Computed values

Crystal & Symmetry & System & Theory & Remark & Result \\
\hline
Ru$_{2}$Si & Pnma & substitutional N (N_Si) in the off-centre configuration & r2SCAN meta-GGA & - & Ω$_{rel}$ (supercell size: 192 sites) -1.5 Å^3; separation between the defect atom and its nearest Ru neighbour 1.95 angstrom; Δr(N), displacement of the defect atom from the site centre 0.95 angstrom; Bader net charge of the nitrogen atom forming the defect -0.98 e \\
α-alumina & - & Cu$_{i}$, charge-state-specific ground-state geometry & r2SCAN meta-GGA & not checked against measurements & charge-state +3 relaxation volume, Fermi level pinned to the valence band edge 14.6 Å^3; relaxation volume at charge +3, Fermi level at the bottom of the conduction band 38.5 Å^3 \\
5-layer stack of BN in Ab Bc Ab Ba Cb stacking & - & stacking listed bottom to top, anions in uppercase & r2SCAN+rVV10 & not checked against measurements & interlayer binding energy per interface 21.48 meV/Å^2; ΔV (top vacuum − bottom vacuum) -125.3 mV; vertical 2D polarization (up is positive) -1.109 pC/m \\
gaseous GaF3(PMe3) & - & name: trifluoro(trimethylphosphine)gallium & ωB97M-V//ωB97X-D3(BJ) & - & cation relaxation energy, E(relaxed) − E(at neutral geometry), for a cation in loosely bound fragments -1.46 eV \\
amorphous In-Zn-O with In:Zn = 1:1 & - & O atom (bonded to 1 In and 3 Zn; 3.14 Å from the defect) at interstitial H (charge +1; as a hydroxyl; nearest metals Zn at 2.3 Å, Zn at 2.5 Å, In at 2.6 Å, Zn at 2.9 Å and In at 2.9 Å) & HSE06 on r2SCAN geometries & such values missed their lab check; a learned potential made the glass & ¹⁷O quadrupole coupling constant (C_Q) -1.94 MHz \\
amorphous InGaZnO4 of low density (4.75 g/cm³) & - & O atom (bonded to 1 In, 1 Ga and 1 Zn; 3.31 Å from the defect) at an O vacancy holding one H (charge +1; as H on metal; the missing O was bonded to 2 In and 1 Ga; nearest metals Ga at 1.9 Å, In at 2.4 Å, In at 2.9 Å, Zn at 3.3 Å and Zn at 4.0 Å) & r2SCAN meta-GGA & not checked against measurements; a learned potential made the glass; without the cell's charged background, about 0.2 eV higher per unit of positive charge; with the core hole its sign may differ & initial-state O 1s core-level shift (CLS) from the mean O binding energy in the defect-free film 0.27 eV; initial-state chemical shift of the O 1s XPS binding energy from the same atom's defect-free value 0.01 eV \\
rock salt magnesium oxide & - & migration of the silver interstitial, path: the lowest for long-range travel, charge +1 & HSE06 hybrid DFT & a rival form or path lies close; not checked against measurements & ΔV$_{m}$ (> 0 if the migration barrier rises under compression) -0.2 Å^3; biaxial strain sensitivity of the activation energy for migration, (001) plane, tension positive, signed minimum over orientations -291 meV/%; strain derivative of the migration barrier for biaxial strain in the (001) plane (tensile positive), maximum over orientations 150 meV/%; lowest (signed) strain coefficient of the migration energy among orientations, under uniaxial tension along [110] -162 meV/%; upper limit over orientations of the slope of hopping barrier versus tensile strain, uniaxial loading along [110] 71 meV/% \\
bixbyite In2O3 & Ia-3 & - & r2SCAN meta-GGA & - & 4th shortest O–In interatomic distance 2.23 angstrom; spring constant along the line from oxygen to the 4th closest indium atom 3.3 eV/Å² \\
amorphous HfO$_{2}$ with 6.7 OH/nm² & - & reaction O-H* + HfCp2Me2 → O-Hf(C5H5)Me2* + CpH (HfCp2Me2 = bis(cyclopentadienyl)dimethylhafnium) at a full inhibitor layer of aniline (bound by aniline + OH* → C6H6N* + H2O; 4.2 per nm²), 1.19 nm² supercell, gas pressure 10 Pa & transition-state theory on ωB97M-V//r2SCAN+rVV10 & not checked against measurements; from a constrained structure, not a true saddle; one patch of a glass that a learned potential made; with estimated vibrations & decadic logarithm of the rate coefficient in s⁻¹ for reaction out of the adsorbed state at 250 °C -44.8 \\
amorphous 10:1:1 indium-gallium-zinc oxide & - & In atom (neighbours O at 2.09, 2.13, 2.15, 2.23 and 2.27 Å; H at 1.98 Å; nearest metal In at 3.12 Å; 1.98 Å from the defect) at interstitial H (charge -1; as H on metal; nearest metals In at 2.0 Å, In at 2.0 Å, In at 2.5 Å, In at 3.0 Å and Zn at 3.1 Å) & r2SCAN meta-GGA & not checked against measurements; a learned potential made the glass; usually not the lowest form at this charge; without the cell's charged background, about 0.2 eV higher per unit of positive charge; with the core hole its sign may differ & initial-state In 1s core-level shift (CLS) from the mean In binding energy in the defect-free film -0.26 eV; initial-state chemical shift of the In 1s XPS binding energy from the same atom's defect-free value -0.04 eV \\
C out-diffusion at Si-terminated TaSi$_{2}$(10$\bar{1}$2) & - & 1.0 C atoms/nm², from the most stable subsurface site within 2.15 Å of the surface to the most stable surface site & r2SCAN+rVV10 + harmonic transition-state theory on rescaled rev-vdW-DF2 geometries and vibrations & not checked against measurements & rate constant at 200 °C expressed as log₁₀(k/s⁻¹) 6.6; rate constant at 300 °C expressed as log₁₀(k/s⁻¹) 7.8; rate constant at 400 °C expressed as log₁₀(k/s⁻¹) 8.5 \\
CH$_{2}$CH* + O* -> CH$_{2}$C* + OH* on Rh (211) & - & - & RPBE//rev-vdW-DF2 & - & activation barrier with respect to the separately adsorbed reactants 1.21 eV \\
bare Cu(111) & - & reaction HfCpCl3 → Hf(C5H5)Cl2* + Cl* (HfCpCl3 = trichloro(cyclopentadienyl)hafnium) at a full inhibitor layer of aniline (bound by aniline → C6H6N* + ½ H2; 5.4 per nm²), less one molecule per cell,, 1.48 nm² cell, gas at 10 Pa & transition-state theory on optB88-vdW//r2SCAN+rVV10 & not checked against measurements; with estimated vibrations & activation energy for reaction out of the adsorbed state from the Arrhenius equation at 250 °C 2.11 eV; decadic logarithm of the rate coefficient in s⁻¹ for reaction out of the adsorbed state at 250 °C -7.7; decadic logarithm of the reverse reaction rate constant, k in s⁻¹, at 250 °C -0.7; log10 of the site-normalised forward rate (s⁻¹) at 250 °C, reverse step neglected -15.4 \\
Ir6 cluster on Ag(111) & - & lowest-energy non-flat-lying structure & r2SCAN+rVV10 & - & d$_{min}$(Ir-Ir) in the cluster 2.34 angstrom; distance to the nearest surface Ag atom 2.70 angstrom; sum of the Bader charges of the cluster atoms -0.37 e; Hirshfeld-partitioned net spin moment on the supported cluster 3.2 Bohr magnetons; E$_{adh}$, frozen free-cluster reference (positive = bound) 8.10 eV \\
In_Si defect in the topmost plane of the Si-terminated (011) surface of PtSi & - & lattice constants ordered b < a < c & r2SCAN+rVV10 on rescaled rev-vdW-DF2 geometries & the same calculation in rev-vdW-DF2 missed its lab check on pure metals & E$_{subst}$ for In replacing Si, with μ(In) = E(InH$_{3}$, gas) − (3/2)E(H$_{2}$, gas) and μ(Si) = E(solid Si) per atom -2.43 eV; energy of segregation from the corresponding site 5.1 Å deep to this site (negative if favorable) -0.92 eV \\
Ru(EtCp)2 adsorbed on bare InP(110) & - & molecular adsorption, coverage 0.68 nm⁻² & r2SCAN+rVV10 & - & d$_{min}$(C_ads-In_surf) 2.68 angstrom; maximum change in C–C bond length upon adsorption 0.016 angstrom; maximum adsorption-induced Ru–C bond length change 0.011 angstrom \\
Si/Ti-terminated (131) surface of C54-type TiSi$_{2}$ with an adsorbed C$_{6}$H$_{6}$ layer (lattice constants a < b < c) & - & in-plane cell area 1.84 nm² & rev-vdW-DF2 & - & WF at 0.5 per nm² 4.03 eV; average Bader charge per adsorbate at a coverage of 0.5 nm⁻² -0.34 e; WF at 1.1 per nm² 3.79 eV; average Bader charge per adsorbate at a coverage of 1.1 nm⁻² -0.37 e; WF at 1.6 per nm² 3.62 eV; average Bader charge per adsorbate at a coverage of 1.6 nm⁻² -0.29 e \\
wurtzite Al$_{0.75}$Sc$_{0.25}$N in which Mg replaces 4.17% of the cations and O replaces 4.17% of the anions & - & cell and ions relaxed to zero stress, single Al$_{34}$Sc$_{12}$Mg$_{2}$N$_{46}$O$_{2}$ SQS cell & r2SCAN+rVV10 & - & mean net Bader charge of Al 2.50 e; mean net Bader charge of Sc 1.89 e; mean net Bader charge of Mg 1.70 e; mean net Bader charge of N -2.34 e; mean net Bader charge of O -1.64 e \\
SiIOH* → OH* + SiI* on Si-terminated tetragonal MoSi$_{2}$(112) & - & - & harmonic transition-state theory on rev-vdW-DF2 & this method missed its lab check on barriers; no saddle, as the path falls straight to the products; further bonds break past the saddle & base-10 logarithm of the forward reaction rate constant in s⁻¹ at 200 °C 11.9; base-10 logarithm of the forward reaction rate constant in s⁻¹ at 300 °C 12.1; base-10 logarithm of the forward reaction rate constant in s⁻¹ at 400 °C 12.1 \\
wurtzite CoO(0001) with 5.7 bridging OH per nm² (a model of cobalt's native oxide) versus methylated amorphous SiO2 (a model of SiOCH), with 2.8 Si-CH3 and 1.4 OH per nm² & - & initial uptake of bis(ethylcyclopentadienyl)ruthenium after the inhibitor acetylacetone (enol) (100 Pa; a layer with a one-molecule gap in each cell wherever it stays), precursor partial pressure 10 Pa & transition-state theory on r2SCAN+rVV10 (no better than guessing on published processes) & this method missed its lab check on sticking probabilities; first steps on ideal surfaces, not a film's selectivity; one patch of a glass that a learned potential made; the slab may have a lower form; this approach missed its lab check on selectivity; uptake on SiOCH may be too high; uptake on oxidised Co is rough & base-10 logarithm of the oxidized-Co-to-SiOCH uptake rate ratio at 250 °C 6.7; base-10 logarithm of the oxidized-Co-to-SiOCH uptake rate ratio at 350 °C 5.5 \\
Au_3/TiC(100) (clean surface) & - & no reaction with the surface & r2SCAN+rVV10 & this method missed its lab check & energy of the heaped or upright form less the flat-lying form -0.50 eV \\
adsorbed HCl on fluorinated monoclinic-phase ZrO$_{2}$(001) with a bridging F density of 7.5 nm⁻² & - & coverage 0.93 per nm², reacted: split into Cl (on Zr) and H (on O), 1 Cl-H bond opened & RPBE-D3//r2SCAN+rVV10 & not checked against measurements & reactive adsorption energy from the gas (negative if exothermic) -0.92 eV \\
H-terminated Si(110) (apart from the reaction site) & - & gain peak (mostly the antisymmetric stretch of H bonded to two Si) in the infrared difference spectrum (after less before, reacting groups only, field normal to the surface, 20 cm-1 line width) of the step Si2H5* → SiH* + SiH4(g) (at two bonded surface atoms (Si-Si2H5 and Si-H)), in-plane cell area of 1.3 nm² & r2SCAN+rVV10 & not checked against measurements; this method's intensities are noisy on Si and Ge, and weak ones by twofold or more; the product may have lower forms & increase in infrared intensity per cell (equivalent single line of the same height) 15 km/mol \\
gas-phase dissociative ionization e⁻ + BCl(NMe2)2 → BCl(NMe2) + NMe2⁺ + 2 e⁻ & - & - & PBE0-D3(BJ)//ωB97X-D3(BJ) & not checked against measurements; a ground state's spin is unsure; the ion is taken intact, though it has a lower isomer & thermodynamic threshold energy at 0 K 13.25 eV \\
wurtzite AlN with Sc on 25% of the cation sites & - & (0001) film at -3% biaxial strain, one quasi-random Al36Sc12N48 cell, lowest unconstrained path found for polarization reversal in 48 formula units & HSE06 on r2SCAN+rVV10 geometries & not checked against measurements & ferroelectric switching energy barrier 80.4 meV per formula unit \\
magnesium-doped cubic rocksalt Al$_{0.75}$Sc$_{0.25}$N (12.5% of cation sites) with a compensating nitrogen deficiency of 4.17% of the N sites & - & cell and ions relaxed to zero stress, single Al$_{30}$Sc$_{12}$Mg$_{6}$N$_{46}$ SQS cell & HSE06 on r2SCAN+rVV10 geometries & this method missed its lab check & computed energy gap (counting any defect levels) 1.86 eV \\
silicon carbide (SiC) & P6$_{3}$mc & substitutional Bi on the Si site at the (4,2) single Shockley stacking fault on the (0001) plane, 6H polytype, Zhdanov notation read towards the Si face, charge state +1 & HSE06 on r2SCAN geometries & not checked against measurements & dopant segregation energy at the site closest to the fault plane, taken from the side of the polar fault with the lower dopant energy, negative values meaning segregation is favored 0.075 eV; dopant segregation energy at the most favorable site near the fault, taken from the side of the polar fault with the lower dopant energy, negative values meaning segregation is favored 0.018 eV \\
OH-terminated hexagonal La$_{2}$O$_{3}$(0001) at a coverage of 10.0 OH nm⁻² & - & reaction aniline → NHPh* + H* (by N-H scission), 1.20 nm² supercell, gas pressure 10 Pa & transition-state theory on rev-vdW-DF2//r2SCAN+rVV10 & this method missed its lab check on sticking probabilities; includes a rearrangement of the surface; the slab has a lower form; the surface has many forms, and lower ones may exist; with estimated vibrations & decadic logarithm of the rate coefficient in s⁻¹ for reaction out of the adsorbed state at 250 °C 10.4 \\
oxidation by aqueous H$_{2}$O$_{2}$ of the Ge–H bond in SiGe modeled as a Ge(SiH$_{3}$)$_{2}$F–H cluster & - & 3 additional explicit water molecules, 1 M etchant, single-step oxidation, alternative to the lowest pathway found & ωB97M-V/C-PCM//B3LYP-D4 & this method missed its lab check; probably too high, as this functional overestimates saddles with a long O-O bond; ωB97M-V's barriers for Ge and SiGe are far above those from measured etch rates & Gibbs energy of activation at 25 °C taken as the largest increase from the reactants or any preceding minimum 163.1 kJ mol⁻¹ \\
amorphous Ga-Zn-O with Ga:Zn = 1:5 & - & Zn atom (bonded to 4 O; 2.30 Å from the defect) at interstitial H (charge +1; as a hydroxyl; nearest metals Zn at 2.3 Å, Zn at 2.4 Å, Zn at 2.5 Å, Zn at 2.7 Å and Zn at 3.0 Å) & HSE06 on r2SCAN geometries & such values missed their lab check; a learned potential made the glass & ⁶⁷Zn NQCC (C_Q) -28.8 MHz \\
H-covered Si(110) surface, apart from the reacting sites & - & reaction PH3(g) → PH2* + H* (dissociative adsorption; PH2 goes to the Si atom and H to the Ge atom) at two bonded surface atoms (bare Si and bare Ge), A = 1.25 nm² per surface cell & transition-state theory on HSE06-D3(BJ)//r2SCAN+rVV10 with a CCSD(T) cluster correction & r2SCAN+rVV10 missed its lab check on barriers & lg(k/s⁻¹), adsorbed state → TS, at 800 °C 8.8; lg(k/s⁻¹), adsorbed state → TS, at 1000 °C 9.4 \\
aqueous cleavage of the Si-N bond of Si(NH2)2-NH in the ring Si(NH2)2NH(SiH2NH)2 (a cluster model of silicon nitride) by HF with H3O⁺ & - & microsolvated by 3 additional H2O, c(preassociated etchant) = 1 mol/L, associative path & LC-ωPBE-D3(BJ)/SMD//B3LYP-D4 & this method missed its lab check; the change with temperature is unreliable; probably overstates the barrier, as another protonated group would leave first; another path, with a much lower barrier, may be taken instead; ωB97M-V's Si-N barriers are far below those from measured etch rates & log10 k (Eyring, per bond, k in s⁻¹, 80 °C, 1 M preassociated etchant) 8.7 \\